orthorhombic ordered Mg0.5Cd0.5Te (Pmc21) by r2SCAN+rVV10 and r2SCAN => maximum squared thickness-shear coupling factor 1.3 %, maximum e31,f 0.19 C/m2, largest energy harvesting figure of merit e31,f²/ε 0.5 GPa
tetragonal Zn2SiSe4 (I-42m) by DFT-r2SCAN => maximum squared thickness-shear coupling factor 0.2 %, maximum e31,f 0.11 C/m2, largest energy harvesting figure of merit e31,f²/ε 0.14 GPa
monoclinic BiVO4 (bismuth vanadium oxide) (C2) by DFT-r2SCAN => maximum squared thickness-shear coupling factor 34.1 %, maximum e31,f 1.76 C/m2, largest energy harvesting figure of merit e31,f²/ε 32.2 GPa
tetragonal ordered GaSb0.75As0.25 (I-42m) by r2SCAN+rVV10 and r2SCAN => maximum squared thickness-shear coupling factor 0.8 %, maximum e31,f 0.24 C/m2, largest energy harvesting figure of merit e31,f²/ε 0.4 GPa
Bi2MgSnO6 (R3) by DFT-r2SCAN => maximum squared thickness-shear coupling factor 49.3 %, maximum e31,f 4.88 C/m2, largest energy harvesting figure of merit e31,f²/ε 42.2 GPa
HfZrGe2O8 (I-4m2) by DFT-r2SCAN => maximum squared thickness-shear coupling factor 0.0 %, maximum e31,f 0.05 C/m2, largest energy harvesting figure of merit e31,f²/ε 0.02 GPa
tetragonal CuAlGeSe4 (I-4) by DFT-r2SCAN => maximum squared thickness-shear coupling factor 0.2 %, maximum e31,f 0.09 C/m2, largest energy harvesting figure of merit e31,f²/ε 0.09 GPa
rhombohedral GaAlO3 (gallium aluminum oxide) (R32) by DFT-r2SCAN => maximum squared thickness-shear coupling factor 0.5 %, maximum e31,f 0.37 C/m2, largest energy harvesting figure of merit e31,f²/ε 1.4 GPa
triclinic Lu3Y13O24 (lutetium yttrium oxide) (P1) by DFT-r2SCAN => maximum squared thickness-shear coupling factor 0.0 %, maximum e31,f 0.02 C/m2, largest energy harvesting figure of merit e31,f²/ε 0 GPa
tetragonal Hf2Pd2GaSb (hafnium palladium gallium antimonide) (I-42d) by DFT-r2SCAN => maximum squared thickness-shear coupling factor 0.8 %, maximum e31,f 0.34 C/m2, largest energy harvesting figure of merit e31,f²/ε 0.6 GPa
orthorhombic ordered Ga0.2Al0.8P (Imm2) by DFT-r2SCAN => maximum squared thickness-shear coupling factor 0.0 %, maximum e31,f 0.02 C/m2, largest energy harvesting figure of merit e31,f²/ε 0 GPa
LiSrB3S6 (Cc) by DFT-r2SCAN => maximum squared thickness-shear coupling factor 1.8 %, maximum e31,f 0.24 C/m2, largest energy harvesting figure of merit e31,f²/ε 0.88 GPa